Calculated properties

[PBE] rhombohedral Ni3S2: cell length a = 5.725 Å, unit-cell parameter c = 7.131 Å, ρ = 5.912 g/cm3, ⟨dNN⟩ = 2.255 Å, closest atom–atom distance = 2.255 Å; vs experiment: a = 5.746, c = 7.134 Å (heazelwoodite, rhombohedral), density = 5.91 g/cm³ (hazelwoodite, from unit cell)
[LDA] LiCd (Fd-3m), (111) surface, 11.2 Å film: density of states within about 0.2 eV of the Fermi energy = 0.343 states/eV per atom
[LDA] NiPtSi2 (Pmn21): density of states within about 0.2 eV of the Fermi energy = 0.266 states/eV per atom
[rev-vdW-DF2] Sb2Se3 (Pnma), freestanding sheet, 1-layer: cleaving energy = 0.44 J/m^2
[CHGNet 0.3.0 (machine-learned potential)] O2Si(110) surface (I-4), film thickness 12.5 Å: surface energy σ = 1.58 J/m^2; vs experiment: O2Si (phase not stated): mean surface energy = 0.2577 J/m² (powder, filler surface in air, sum of dispersion and polar components, gravimetric wetting measurement)
[SevenNet-0 (machine-learned potential)] S2Sb2SnTe2 (R3m), freestanding sheet, 1-layer (remark: doubtful: it includes the strain energy of another functional's geometry): E_form = -0.23 eV atom⁻¹
[PBE+D3(BJ)] bulk Janus 3R-MoSSe, chlorine replacing selenium, 8.33% Cl doping: cell length a = 3.206 Å, unit-cell parameter c = 18.40 Å, average distance from the impurity site to the 3 nearest atoms = 2.483 Å, ΔV/V (per-atom volumes) = -0.559 %
[PBEsol] Pt (Fm-3m), (001) surface, 17.6 Å film: surface energy σ = 2.27 J/m^2; vs experiment: Pt (Fm-3m): mean surface energy = 2.28 J/m² (solid at melting point)
[PBEsol] ScAuSi (P-6m2), (11-20) surface, 4.2 Å film: surface energy σ = 1.63 J/m^2
[PBEsol] CdMg3O4 (C2/m) (remark: doubtful: it includes the strain energy of another functional's geometry): E_form = -2.40 eV atom⁻¹
[HSE06] InGa5N6 (P3m1), neutral Ga vacancy (site 5 of 5), 36-atom cell: calculated energy gap between occupied and unoccupied states = 0.713 eV, total magnetic moment per cell = 2.999 μ_B, highest spin magnetic moment among all atomic sites = 0.530 μ_B
[revTPSS] Ge2S5SbSc (P3m1): orientationally averaged effective hole mass (harmonic average) = 0.589 m_0